Relaxed structures from a DFT study of these cases:
- a 2-atom Mg cluster on bare InP(110)
- a single Mg adatom on bare InP(110)
- a 3-atom Mg cluster on bare InP(110)
- a 4-atom Mg cluster on bare InP(110)
- a 5-atom Mg cluster on bare InP(110)
- a 6-atom Mg cluster on bare InP(110)

They can include metastable forms and reference structures, such as a clean host or a free molecule. Learned potentials proposed many of the starting structures, and made any amorphous part.

A slab (In30Mg5P30), relaxed in r2SCAN+rVV10 with the first 24 atoms held:
65
Lattice="12.4857 0 0 0 11.7716 0 0 0 27.3" pbc="T T F"
P 2.081 1.657 2.001
P 6.243 1.657 2.001
P 10.405 1.657 2.001
P 2.081 7.543 2.001
P 6.243 7.543 2.001
P 10.405 7.543 2.001
In 0 0.414 2.651
In 4.162 0.414 2.651
In 8.324 0.414 2.651
In 0 6.3 2.651
In 4.162 6.3 2.651
In 8.324 6.3 2.651
In 2.081 2.927 4.232
In 6.243 2.927 4.232
In 10.405 2.927 4.232
In 2.081 8.813 4.232
In 6.243 8.813 4.232
In 10.405 8.813 4.232
P 0 4.406 4.312
P 4.162 4.406 4.312
P 8.324 4.406 4.312
P 0 10.292 4.312
P 4.162 10.292 4.312
P 8.324 10.292 4.312
P 2.096 7.326 6.333
In 0.004 0.026 6.391
In 4.182 0.001 6.423
P 2.103 1.495 6.361
P 6.252 1.515 6.413
P 10.391 1.487 6.368
In 8.309 5.844 6.435
In 4.213 5.89 6.391
In 12.456 5.895 6.392
P 6.27 7.415 6.421
P 10.37 7.371 6.367
In 8.314 11.757 6.421
In 2.049 3.012 8.408
In 2.048 8.77 8.411
P 0.029 10.299 8.413
In 10.493 2.87 8.513
P 8.34 4.349 8.546
P 4.18 4.431 8.499
P 12.471 4.482 8.472
In 10.477 8.803 8.476
In 6.221 8.894 8.548
P 4.105 10.33 8.513
P 8.365 10.311 8.547
In 6.21 2.86 8.617
In 4.21 6.328 10.146
In 8.259 0.434 10.248
In 8.248 6.28 10.169
P 1.953 1.638 10.551
P 10.468 7.396 10.628
P 10.548 1.441 10.691
P 1.995 7.434 10.652
In 0.077 11.492 10.697
In 4.147 11.755 10.691
In 12.451 5.684 10.833
P 6.239 7.615 10.82
P 6.153 1.614 10.866
Mg 12.444 2.98 11.455
Mg 2.438 9.623 11.827
Mg 11.804 8.851 12.164
Mg 2.158 0.743 12.912
Mg 0.532 10.514 14.208

A slab (In30Mg5P30), relaxed in r2SCAN+rVV10 with the first 24 atoms held:
65
Lattice="12.4857 0 0 0 11.7716 0 0 0 27.3" pbc="T T F"
P 2.081 1.657 2.001
P 6.243 1.657 2.001
P 10.405 1.657 2.001
P 2.081 7.543 2.001
P 6.243 7.543 2.001
P 10.405 7.543 2.001
In 0 0.414 2.651
In 4.162 0.414 2.651
In 8.324 0.414 2.651
In 0 6.3 2.651
In 4.162 6.3 2.651
In 8.324 6.3 2.651
In 2.081 2.927 4.232
In 6.243 2.927 4.232
In 10.405 2.927 4.232
In 2.081 8.813 4.232
In 6.243 8.813 4.232
In 10.405 8.813 4.232
P 0 4.406 4.312
P 4.162 4.406 4.312
P 8.324 4.406 4.312
P 0 10.292 4.312
P 4.162 10.292 4.312
P 8.324 10.292 4.312
P 6.243 1.44 6.297
P 2.064 1.456 6.345
P 10.422 1.456 6.345
In 0 5.871 6.431
In 4.101 5.929 6.391
In 8.384 5.929 6.391
P 6.243 7.337 6.355
P 2.043 7.428 6.42
P 10.443 7.428 6.42
In 0 11.707 6.44
In 4.143 11.745 6.432
In 8.342 11.745 6.432
In 6.243 3.085 8.193
In 2.106 2.903 8.419
In 10.38 2.903 8.419
In 6.242 8.785 8.439
P 0 4.377 8.537
P 4.133 4.508 8.51
P 8.353 4.507 8.51
P 4.193 10.316 8.513
P 8.293 10.315 8.512
In 2.164 8.77 8.641
In 10.322 8.77 8.641
P 0 10.26 8.571
In 0 0.426 10.179
In 0 6.3 10.229
P 6.243 1.849 10.419
P 2.2 1.535 10.678
P 10.286 1.535 10.677
P 6.243 7.555 10.692
In 4.185 6.013 10.815
In 8.301 6.013 10.814
In 4.216 11.607 10.784
In 8.27 11.608 10.783
Mg 4.082 3.166 10.928
Mg 8.404 3.166 10.93
P 2.103 7.505 10.863
P 10.382 7.505 10.863
Mg 6.244 9.804 11.799
Mg 6.243 4.302 12.583
Mg 6.244 1.219 12.954

A slab (In30Mg5P30), relaxed in r2SCAN+rVV10 with the first 24 atoms held:
65
Lattice="12.4857 0 0 0 11.7716 0 0 0 27.3" pbc="T T F"
P 2.081 1.657 2.001
P 6.243 1.657 2.001
P 10.405 1.657 2.001
P 2.081 7.543 2.001
P 6.243 7.543 2.001
P 10.405 7.543 2.001
In 0 0.414 2.651
In 4.162 0.414 2.651
In 8.324 0.414 2.651
In 0 6.3 2.651
In 4.162 6.3 2.651
In 8.324 6.3 2.651
In 2.081 2.927 4.232
In 6.243 2.927 4.232
In 10.405 2.927 4.232
In 2.081 8.813 4.232
In 6.243 8.813 4.232
In 10.405 8.813 4.232
P 0 4.406 4.312
P 4.162 4.406 4.312
P 8.324 4.406 4.312
P 0 10.292 4.312
P 4.162 10.292 4.312
P 8.324 10.292 4.312
P 2.098 7.344 6.348
P 6.226 7.344 6.348
P 10.405 7.324 6.293
In 0.061 0.044 6.39
In 8.263 0.044 6.39
P 2.121 1.542 6.42
P 6.204 1.542 6.42
P 10.405 1.452 6.355
In 4.161 5.821 6.441
In 0.021 5.858 6.432
In 8.303 5.858 6.432
In 4.162 11.755 6.431
In 10.405 8.975 8.181
In 10.405 2.898 8.442
In 2.054 8.789 8.425
In 6.269 8.789 8.425
P 8.352 4.426 8.512
P 12.457 4.427 8.512
P 4.162 10.261 8.537
P 0.028 10.393 8.509
P 8.296 10.393 8.508
In 2.001 2.882 8.642
In 6.323 2.882 8.642
P 4.162 4.378 8.575
In 4.162 0.411 10.229
In 4.161 6.317 10.185
P 10.404 7.698 10.382
P 10.404 1.666 10.695
P 1.958 7.426 10.683
P 6.364 7.427 10.684
In 8.344 0.122 10.803
In 12.465 0.123 10.804
In 8.373 5.718 10.78
In 12.437 5.716 10.782
P 2.058 1.616 10.863
P 6.265 1.616 10.863
Mg 0.051 9.039 10.94
Mg 8.271 9.039 10.94
Mg 10.404 3.92 11.797
Mg 10.404 10.246 12.6
Mg 10.406 7.139 12.922

A slab (In30Mg5P30), relaxed in r2SCAN+rVV10 with the first 24 atoms held:
65
Lattice="12.4857 0 0 0 11.7716 0 0 0 27.3" pbc="T T F"
P 2.081 1.657 2.001
P 6.243 1.657 2.001
P 10.405 1.657 2.001
P 2.081 7.543 2.001
P 6.243 7.543 2.001
P 10.405 7.543 2.001
In 0 0.414 2.651
In 4.162 0.414 2.651
In 8.324 0.414 2.651
In 0 6.3 2.651
In 4.162 6.3 2.651
In 8.324 6.3 2.651
In 2.081 2.927 4.232
In 6.243 2.927 4.232
In 10.405 2.927 4.232
In 2.081 8.813 4.232
In 6.243 8.813 4.232
In 10.405 8.813 4.232
P 0 4.406 4.312
P 4.162 4.406 4.312
P 8.324 4.406 4.312
P 0 10.292 4.312
P 4.162 10.292 4.312
P 8.324 10.292 4.312
P 2.089 7.323 6.331
In 4.176 0.002 6.421
In 12.482 0.027 6.39
P 2.095 1.491 6.358
P 6.244 1.513 6.413
P 10.385 1.488 6.367
In 8.306 5.843 6.436
In 4.21 5.895 6.387
In 12.449 5.895 6.39
P 6.268 7.413 6.419
P 10.364 7.369 6.366
In 8.309 11.761 6.418
In 2.049 3.019 8.394
In 2.039 8.769 8.405
P 0.023 10.299 8.411
In 10.493 2.869 8.512
P 4.179 4.432 8.489
P 12.469 4.482 8.468
In 10.475 8.801 8.476
In 6.225 8.895 8.542
P 4.105 10.314 8.501
P 8.367 10.315 8.542
In 6.207 2.863 8.615
P 8.339 4.347 8.55
In 4.205 6.332 10.139
In 8.263 0.434 10.245
In 8.245 6.286 10.163
P 1.957 1.64 10.532
P 1.988 7.437 10.647
P 10.467 7.388 10.625
P 10.555 1.429 10.685
In 0.087 11.484 10.7
In 4.147 11.754 10.667
In 12.45 5.676 10.832
P 6.234 7.62 10.815
P 6.152 1.609 10.86
Mg 12.45 2.967 11.442
Mg 2.423 9.629 11.82
Mg 11.84 8.801 12.165
Mg 2.174 0.746 12.89
Mg 0.539 10.513 14.179

A slab (In30Mg5P30), relaxed in PBEsol with the first 24 atoms held:
65
Lattice="12.4857 0 0 0 11.7716 0 0 0 27.3" pbc="T T F"
P 2.081 1.657 2.001
P 6.243 1.657 2.001
P 10.405 1.657 2.001
P 2.081 7.543 2.001
P 6.243 7.543 2.001
P 10.405 7.543 2.001
In 0 0.414 2.651
In 4.162 0.414 2.651
In 8.324 0.414 2.651
In 0 6.3 2.651
In 4.162 6.3 2.651
In 8.324 6.3 2.651
In 2.081 2.927 4.232
In 6.243 2.927 4.232
In 10.405 2.927 4.232
In 2.081 8.813 4.232
In 6.243 8.813 4.232
In 10.405 8.813 4.232
P 0 4.406 4.312
P 4.162 4.406 4.312
P 8.324 4.406 4.312
P 0 10.292 4.312
P 4.162 10.292 4.312
P 8.324 10.292 4.312
P 6.243 1.435 6.284
P 2.067 1.461 6.345
P 10.419 1.462 6.345
P 6.243 7.341 6.347
In 0 5.876 6.422
In 4.1 5.94 6.375
In 8.386 5.941 6.375
P 2.04 7.435 6.418
P 10.446 7.435 6.418
In 0 11.721 6.43
In 4.141 11.745 6.425
In 8.345 11.745 6.425
In 6.244 3.077 8.176
In 2.111 2.9 8.426
In 10.375 2.9 8.426
In 6.243 8.789 8.429
P 0 4.369 8.517
P 4.137 4.505 8.483
P 8.35 4.505 8.483
P 4.196 10.318 8.509
P 8.291 10.318 8.508
In 2.161 8.781 8.633
In 10.325 8.781 8.633
P 0 10.269 8.556
In 0 0.445 10.153
In 0 6.3 10.182
P 6.243 1.832 10.38
P 2.206 1.545 10.678
P 10.279 1.544 10.678
In 4.169 6.021 10.729
In 8.317 6.022 10.73
P 6.243 7.537 10.67
P 2.095 7.504 10.847
P 10.39 7.505 10.847
In 4.244 11.648 10.758
In 8.24 11.649 10.757
Mg 4.103 3.175 10.943
Mg 8.383 3.176 10.943
Mg 6.242 9.828 11.734
Mg 6.243 4.424 12.54
Mg 6.242 1.319 12.978

A slab (In30Mg5P30), relaxed in rev-vdW-DF2 with the first 24 atoms held:
65
Lattice="12.4857 0 0 0 11.7716 0 0 0 27.3" pbc="T T F"
P 2.081 1.657 2.001
P 6.243 1.657 2.001
P 10.405 1.657 2.001
P 2.081 7.543 2.001
P 6.243 7.543 2.001
P 10.405 7.543 2.001
In 0 0.414 2.651
In 4.162 0.414 2.651
In 8.324 0.414 2.651
In 0 6.3 2.651
In 4.162 6.3 2.651
In 8.324 6.3 2.651
In 2.081 2.927 4.232
In 6.243 2.927 4.232
In 10.405 2.927 4.232
In 2.081 8.813 4.232
In 6.243 8.813 4.232
In 10.405 8.813 4.232
P 0 4.406 4.312
P 4.162 4.406 4.312
P 8.324 4.406 4.312
P 0 10.292 4.312
P 4.162 10.292 4.312
P 8.324 10.292 4.312
P 6.243 1.459 6.336
P 2.068 1.473 6.377
P 10.418 1.473 6.377
In 4.106 5.913 6.424
In 8.381 5.913 6.425
P 6.243 7.342 6.379
P 2.044 7.431 6.448
P 10.442 7.431 6.448
In 0 5.859 6.466
In 0 11.715 6.466
In 4.145 11.74 6.46
In 8.341 11.739 6.46
In 6.243 3.046 8.306
In 2.117 2.884 8.499
In 10.368 2.884 8.499
In 6.243 8.791 8.482
P 0 4.375 8.597
P 4.137 4.517 8.589
P 8.349 4.517 8.59
P 0 10.269 8.613
P 4.194 10.332 8.569
P 8.291 10.332 8.57
In 2.168 8.77 8.684
In 10.317 8.771 8.684
In 0 0.412 10.282
In 0 6.296 10.314
P 6.244 1.813 10.571
P 2.208 1.547 10.796
P 10.278 1.546 10.795
P 6.243 7.56 10.758
In 4.154 6.047 10.887
In 8.332 6.047 10.889
In 4.197 11.562 10.916
In 8.288 11.561 10.917
Mg 4.105 3.185 11.03
Mg 8.382 3.186 11.032
P 2.087 7.564 10.966
P 10.399 7.565 10.966
Mg 6.241 9.796 11.931
Mg 6.243 4.455 12.71
Mg 6.245 1.391 13.226

A slab (In30Mg5P30), relaxed in PBEsol with the first 24 atoms held:
65
Lattice="12.4857 0 0 0 11.7716 0 0 0 27.3" pbc="T T F"
P 2.081 1.657 2.001
P 6.243 1.657 2.001
P 10.405 1.657 2.001
P 2.081 7.543 2.001
P 6.243 7.543 2.001
P 10.405 7.543 2.001
In 0 0.414 2.651
In 4.162 0.414 2.651
In 8.324 0.414 2.651
In 0 6.3 2.651
In 4.162 6.3 2.651
In 8.324 6.3 2.651
In 2.081 2.927 4.232
In 6.243 2.927 4.232
In 10.405 2.927 4.232
In 2.081 8.813 4.232
In 6.243 8.813 4.232
In 10.405 8.813 4.232
P 0 4.406 4.312
P 4.162 4.406 4.312
P 8.324 4.406 4.312
P 0 10.292 4.312
P 4.162 10.292 4.312
P 8.324 10.292 4.312
P 2.091 7.327 6.328
In 4.18 0.008 6.409
In 12.482 0.028 6.384
P 2.096 1.491 6.351
P 6.248 1.517 6.407
P 10.388 1.49 6.364
In 4.213 5.904 6.378
In 8.306 5.852 6.426
In 12.45 5.904 6.377
P 6.27 7.421 6.413
P 10.365 7.375 6.362
In 8.312 11.766 6.41
In 2.049 3.032 8.374
In 2.041 8.769 8.403
P 0.025 10.3 8.409
In 10.493 2.867 8.51
P 8.344 4.35 8.531
P 4.182 4.435 8.473
P 12.466 4.487 8.454
In 10.473 8.804 8.47
In 6.222 8.902 8.53
P 4.101 10.326 8.492
P 8.366 10.316 8.529
In 6.214 2.872 8.599
In 4.208 6.349 10.101
In 8.23 6.298 10.128
In 8.258 0.447 10.212
P 1.949 1.631 10.493
In 4.149 0.03 10.625
P 1.985 7.432 10.639
P 10.458 7.386 10.613
P 10.556 1.429 10.676
In 0.083 11.492 10.689
In 12.442 5.692 10.793
P 6.229 7.636 10.799
P 6.158 1.634 10.853
Mg 12.453 2.983 11.408
Mg 2.453 9.662 11.745
Mg 11.914 8.799 12.089
Mg 2.154 0.75 12.866
Mg 0.589 10.478 14.151

A slab (In30Mg5P30), relaxed in rev-vdW-DF2 with the first 24 atoms held:
65
Lattice="12.4857 0 0 0 11.7716 0 0 0 27.3" pbc="T T F"
P 2.081 1.657 2.001
P 6.243 1.657 2.001
P 10.405 1.657 2.001
P 2.081 7.543 2.001
P 6.243 7.543 2.001
P 10.405 7.543 2.001
In 0 0.414 2.651
In 4.162 0.414 2.651
In 8.324 0.414 2.651
In 0 6.3 2.651
In 4.162 6.3 2.651
In 8.324 6.3 2.651
In 2.081 2.927 4.232
In 6.243 2.927 4.232
In 10.405 2.927 4.232
In 2.081 8.813 4.232
In 6.243 8.813 4.232
In 10.405 8.813 4.232
P 0 4.406 4.312
P 4.162 4.406 4.312
P 8.324 4.406 4.312
P 0 10.292 4.312
P 4.162 10.292 4.312
P 8.324 10.292 4.312
In 12.484 0.018 6.419
P 2.098 1.501 6.389
P 6.247 1.524 6.442
P 10.387 1.497 6.398
In 4.212 5.888 6.419
In 12.451 5.881 6.424
P 2.09 7.331 6.361
P 6.27 7.424 6.448
P 10.368 7.378 6.396
In 8.31 11.754 6.45
In 8.307 5.838 6.467
In 4.18 11.765 6.451
In 2.042 3.004 8.468
P 4.177 4.433 8.545
P 12.468 4.497 8.546
In 2.041 8.76 8.468
In 10.48 8.796 8.534
P 0.029 10.315 8.48
In 10.502 2.852 8.58
P 8.344 4.348 8.603
In 6.215 8.884 8.604
P 4.101 10.336 8.571
P 8.363 10.316 8.599
In 6.21 2.851 8.675
In 4.202 6.316 10.245
In 8.227 6.273 10.266
In 8.246 0.419 10.351
P 1.951 1.652 10.656
P 1.969 7.439 10.743
P 10.457 7.414 10.725
P 10.558 1.426 10.785
In 0.092 11.467 10.801
In 4.162 11.756 10.776
In 12.425 5.68 10.933
P 6.224 7.647 10.928
P 6.148 1.655 10.978
Mg 12.437 2.977 11.564
Mg 2.448 9.639 11.901
Mg 11.84 8.833 12.273
Mg 2.168 0.753 13.034
Mg 0.587 10.463 14.346

A slab (In30Mg6P30), relaxed in r2SCAN+rVV10 with the first 24 atoms held:
66
Lattice="12.4857 0 0 0 11.7716 0 0 0 27.3" pbc="T T F"
P 2.081 1.657 2.001
P 6.243 1.657 2.001
P 10.405 1.657 2.001
P 2.081 7.543 2.001
P 6.243 7.543 2.001
P 10.405 7.543 2.001
In 0 0.414 2.651
In 4.162 0.414 2.651
In 8.324 0.414 2.651
In 0 6.3 2.651
In 4.162 6.3 2.651
In 8.324 6.3 2.651
In 2.081 2.927 4.232
In 6.243 2.927 4.232
In 10.405 2.927 4.232
In 2.081 8.813 4.232
In 6.243 8.813 4.232
In 10.405 8.813 4.232
P 0 4.406 4.312
P 4.162 4.406 4.312
P 8.324 4.406 4.312
P 0 10.292 4.312
P 4.162 10.292 4.312
P 8.324 10.292 4.312
P 2.086 1.453 6.323
P 2.087 7.333 6.318
In 4.188 0.007 6.406
In 12.469 0.006 6.404
P 6.277 1.498 6.393
P 10.379 1.494 6.393
In 4.197 5.899 6.394
In 12.458 5.903 6.39
P 6.278 7.395 6.401
P 10.375 7.394 6.399
In 8.326 11.73 6.44
In 8.326 5.846 6.453
In 2.079 2.962 8.349
P 0.018 4.456 8.449
In 2.095 8.736 8.418
In 6.178 2.928 8.517
In 10.472 2.934 8.511
P 4.146 4.453 8.455
In 6.164 8.814 8.537
In 10.488 8.815 8.535
P 0.062 10.302 8.458
P 4.112 10.315 8.467
P 8.326 4.436 8.637
P 8.325 10.295 8.598
In 8.323 0.452 10.268
In 8.329 6.394 10.32
P 2.077 1.613 10.584
P 2.086 7.363 10.595
P 6.078 1.523 10.721
P 10.566 1.534 10.717
In 4.173 5.632 10.799
In 12.48 5.656 10.787
P 6.068 7.471 10.753
P 10.584 7.493 10.763
In 0.013 11.521 10.756
In 4.155 11.492 10.789
Mg 0.053 2.999 11.533
Mg 4.107 2.972 11.562
Mg 0.234 8.819 11.63
Mg 3.96 8.769 11.695
Mg 2.076 0.73 13.113
Mg 2.234 9.729 14.131

A slab (In30Mg6P30), relaxed in r2SCAN+rVV10 with the first 24 atoms held:
66
Lattice="12.4857 0 0 0 11.7716 0 0 0 27.3" pbc="T T F"
P 2.081 1.657 2.001
P 6.243 1.657 2.001
P 10.405 1.657 2.001
P 2.081 7.543 2.001
P 6.243 7.543 2.001
P 10.405 7.543 2.001
In 0 0.414 2.651
In 4.162 0.414 2.651
In 8.324 0.414 2.651
In 0 6.3 2.651
In 4.162 6.3 2.651
In 8.324 6.3 2.651
In 2.081 2.927 4.232
In 6.243 2.927 4.232
In 10.405 2.927 4.232
In 2.081 8.813 4.232
In 6.243 8.813 4.232
In 10.405 8.813 4.232
P 0 4.406 4.312
P 4.162 4.406 4.312
P 8.324 4.406 4.312
P 0 10.292 4.312
P 4.162 10.292 4.312
P 8.324 10.292 4.312
P 6.246 1.444 6.327
P 6.25 7.353 6.343
In 4.13 0.017 6.388
In 8.368 0.016 6.398
P 2.048 1.504 6.391
P 10.442 1.518 6.407
In 0.005 5.848 6.432
In 4.148 5.889 6.419
In 8.341 5.896 6.396
P 2.059 7.377 6.383
P 10.43 7.376 6.384
In 12.482 11.73 6.452
In 6.301 8.914 8.337
In 6.199 2.842 8.435
P 8.256 4.384 8.421
P 4.186 10.323 8.438
In 2.153 2.925 8.526
P 4.199 4.432 8.487
In 2.153 8.793 8.509
In 10.351 8.825 8.483
P 8.354 10.412 8.516
In 10.332 2.914 8.571
P 12.48 4.409 8.573
P 0.01 10.297 8.619
In 12.48 6.325 10.24
In 12.375 0.484 10.29
P 6.178 1.477 10.618
In 8.283 5.687 10.616
P 6.279 7.583 10.594
P 2.182 1.514 10.686
P 2.227 7.392 10.713
P 10.234 7.404 10.709
P 10.28 1.744 10.849
In 4.144 5.551 10.845
In 4.104 11.484 10.775
In 8.388 11.735 10.885
Mg 8.319 9.035 11.319
Mg 4.188 8.825 11.545
Mg 4.135 2.694 11.838
Mg 7.326 3.307 11.891
Mg 6.306 6.487 12.938
Mg 5.154 4.172 14.154

A slab (In30Mg6P30), relaxed in r2SCAN+rVV10 with the first 24 atoms held:
66
Lattice="12.4857 0 0 0 11.7716 0 0 0 27.3" pbc="T T F"
P 2.081 1.657 2.001
P 6.243 1.657 2.001
P 10.405 1.657 2.001
P 2.081 7.543 2.001
P 6.243 7.543 2.001
P 10.405 7.543 2.001
In 0 0.414 2.651
In 4.162 0.414 2.651
In 8.324 0.414 2.651
In 0 6.3 2.651
In 4.162 6.3 2.651
In 8.324 6.3 2.651
In 2.081 2.927 4.232
In 6.243 2.927 4.232
In 10.405 2.927 4.232
In 2.081 8.813 4.232
In 6.243 8.813 4.232
In 10.405 8.813 4.232
P 0 4.406 4.312
P 4.162 4.406 4.312
P 8.324 4.406 4.312
P 0 10.292 4.312
P 4.162 10.292 4.312
P 8.324 10.292 4.312
In 4.191 0.056 6.349
P 2.052 1.432 6.323
P 2.061 7.361 6.348
P 6.274 7.36 6.348
P 6.29 1.501 6.398
P 10.391 1.52 6.426
In 4.171 5.916 6.39
In 12.449 5.877 6.425
P 10.382 7.375 6.375
In 8.362 11.733 6.432
In 12.424 11.741 6.44
In 8.339 5.833 6.456
In 2.041 2.988 8.303
In 6.249 3.054 8.427
P 4.124 4.467 8.447
In 2.083 8.797 8.436
P 4.196 10.286 8.358
P 12.478 4.462 8.507
In 6.261 8.732 8.482
P 8.353 10.236 8.544
In 10.4 2.978 8.571
P 8.337 4.533 8.634
In 10.405 8.619 8.602
P 12.443 10.266 8.564
In 8.424 0.394 10.172
In 4.177 0.075 10.363
P 2.084 1.626 10.497
In 12.374 0.131 10.628
P 6.217 1.614 10.684
In 4.198 5.804 10.693
P 2.151 7.571 10.7
P 6.143 7.557 10.721
P 10.408 1.716 10.843
P 10.568 7.312 10.83
In 0.11 5.581 10.9
In 8.269 5.9 11.005
Mg 4.17 9.041 11.141
Mg 0.033 8.948 11.182
Mg 2.227 3.818 11.809
Mg 6.325 3.936 11.853
Mg 2.132 11.394 12.36
Mg 4.363 1.668 12.991

A slab (In30Mg6P30, net moment 2 μB), relaxed in r2SCAN+rVV10 with the first 24 atoms held:
66
Lattice="12.4857 0 0 0 11.7716 0 0 0 27.3" pbc="T T F"
P 2.081 1.657 2.001
P 6.243 1.657 2.001
P 10.405 1.657 2.001
P 2.081 7.543 2.001
P 6.243 7.543 2.001
P 10.405 7.543 2.001
In 0 0.414 2.651
In 4.162 0.414 2.651
In 8.324 0.414 2.651
In 0 6.3 2.651
In 4.162 6.3 2.651
In 8.324 6.3 2.651
In 2.081 2.927 4.232
In 6.243 2.927 4.232
In 10.405 2.927 4.232
In 2.081 8.813 4.232
In 6.243 8.813 4.232
In 10.405 8.813 4.232
P 0 4.406 4.312
P 4.162 4.406 4.312
P 8.324 4.406 4.312
P 0 10.292 4.312
P 4.162 10.292 4.312
P 8.324 10.292 4.312
P 2.08 1.457 6.345
P 2.08 7.339 6.33
In 4.186 0.018 6.39
In 12.46 0.017 6.389
P 6.268 1.513 6.41
P 10.378 1.516 6.411
In 8.323 5.847 6.441
In 4.181 5.887 6.402
In 12.465 5.886 6.404
P 6.27 7.378 6.378
P 10.377 7.377 6.378
In 8.324 11.752 6.435
In 2.083 2.932 8.409
In 2.077 8.716 8.447
P 0.028 10.283 8.43
P 4.13 10.28 8.434
In 6.165 2.973 8.528
In 10.485 2.971 8.532
P 0.045 4.461 8.47
P 4.119 4.46 8.466
In 6.207 8.801 8.497
In 10.441 8.8 8.499
P 8.325 4.452 8.62
P 8.324 10.327 8.597
In 8.324 0.484 10.289
In 8.321 6.408 10.289
In 4.193 11.686 10.604
In 12.454 11.682 10.616
P 2.08 1.616 10.656
P 2.079 7.42 10.702
P 6.064 7.46 10.712
P 10.579 7.455 10.714
P 6.107 1.637 10.757
P 10.538 1.638 10.762
In 4.163 5.576 10.841
In 12.481 5.58 10.843
Mg 0.12 8.932 11.316
Mg 4.038 8.93 11.324
Mg 4.072 2.946 11.977
Mg 0.069 2.955 11.984
Mg 2.098 11.451 12.684
Mg 2.076 2.25 14.177

A slab (In30Mg6P30), relaxed in r2SCAN+rVV10 with the first 24 atoms held:
66
Lattice="12.4857 0 0 0 11.7716 0 0 0 27.3" pbc="T T F"
P 2.081 1.657 2.001
P 6.243 1.657 2.001
P 10.405 1.657 2.001
P 2.081 7.543 2.001
P 6.243 7.543 2.001
P 10.405 7.543 2.001
In 0 0.414 2.651
In 4.162 0.414 2.651
In 8.324 0.414 2.651
In 0 6.3 2.651
In 4.162 6.3 2.651
In 8.324 6.3 2.651
In 2.081 2.927 4.232
In 6.243 2.927 4.232
In 10.405 2.927 4.232
In 2.081 8.813 4.232
In 6.243 8.813 4.232
In 10.405 8.813 4.232
P 0 4.406 4.312
P 4.162 4.406 4.312
P 8.324 4.406 4.312
P 0 10.292 4.312
P 4.162 10.292 4.312
P 8.324 10.292 4.312
P 6.252 7.348 6.341
In 4.144 0.025 6.388
In 8.344 0.006 6.4
P 2.049 1.501 6.386
P 6.251 1.469 6.352
P 10.429 1.5 6.39
In 0 5.854 6.434
In 4.157 5.893 6.393
In 8.351 5.886 6.414
P 2.066 7.375 6.387
P 10.433 7.388 6.392
In 12.479 11.736 6.441
P 4.23 4.397 8.435
In 6.205 8.848 8.379
In 6.303 2.849 8.487
In 2.152 2.932 8.507
In 10.33 2.913 8.526
P 8.3 4.438 8.48
In 2.146 8.846 8.476
In 10.325 8.814 8.519
P 8.283 10.334 8.47
P 4.175 10.38 8.467
P 12.484 4.412 8.584
P 12.484 10.307 8.604
In 12.461 6.342 10.246
In 0.046 0.48 10.276
In 4.091 5.724 10.645
P 10.286 1.526 10.706
P 2.261 1.631 10.743
P 6.294 1.581 10.743
P 10.232 7.409 10.72
P 2.19 7.483 10.7
P 6.18 7.511 10.652
In 8.387 5.507 10.85
In 8.345 11.5 10.821
In 4.213 11.627 10.814
Mg 4.182 8.959 11.429
Mg 4.337 3.052 11.452
Mg 8.233 8.811 11.533
Mg 8.38 2.74 11.978
Mg 6.152 6.057 12.892
Mg 7.634 4.04 14.438

A slab (In30Mg6P30), relaxed in PBEsol with the first 24 atoms held:
66
Lattice="12.4857 0 0 0 11.7716 0 0 0 27.3" pbc="T T F"
P 2.081 1.657 2.001
P 6.243 1.657 2.001
P 10.405 1.657 2.001
P 2.081 7.543 2.001
P 6.243 7.543 2.001
P 10.405 7.543 2.001
In 0 0.414 2.651
In 4.162 0.414 2.651
In 8.324 0.414 2.651
In 0 6.3 2.651
In 4.162 6.3 2.651
In 8.324 6.3 2.651
In 2.081 2.927 4.232
In 6.243 2.927 4.232
In 10.405 2.927 4.232
In 2.081 8.813 4.232
In 6.243 8.813 4.232
In 10.405 8.813 4.232
P 0 4.406 4.312
P 4.162 4.406 4.312
P 8.324 4.406 4.312
P 0 10.292 4.312
P 4.162 10.292 4.312
P 8.324 10.292 4.312
In 4.194 0.065 6.339
P 2.054 1.435 6.315
P 2.064 7.363 6.345
P 6.276 7.362 6.344
P 6.293 1.505 6.391
P 10.391 1.525 6.419
In 8.339 5.837 6.449
In 4.174 5.919 6.383
In 12.452 5.882 6.415
P 10.384 7.375 6.369
In 8.363 11.74 6.424
In 12.424 11.752 6.425
In 2.048 2.979 8.3
P 4.195 10.294 8.344
In 6.254 3.042 8.43
P 4.129 4.462 8.435
In 2.087 8.808 8.427
P 12.482 4.455 8.49
In 6.255 8.744 8.47
P 8.356 10.235 8.526
P 12.445 10.272 8.54
In 10.4 2.977 8.561
P 8.34 4.531 8.624
In 10.41 8.627 8.589
In 8.427 0.405 10.134
In 4.181 0.083 10.353
P 2.09 1.627 10.491
In 12.384 0.155 10.574
P 6.223 1.606 10.671
In 4.205 5.831 10.65
P 2.147 7.565 10.683
P 6.145 7.568 10.707
P 10.412 1.72 10.829
In 0.12 5.628 10.835
P 10.572 7.319 10.812
In 8.258 5.907 10.965
Mg 4.166 9.058 11.127
Mg 0.032 8.982 11.17
Mg 2.229 3.865 11.734
Mg 6.279 3.944 11.8
Mg 2.127 11.32 12.329
Mg 4.263 1.708 12.997
